First-principles data

BPd3 (space group #62), (001) surface, thickness t = 12.1 Å by PBEsol -> E_surf 1.7 J m⁻²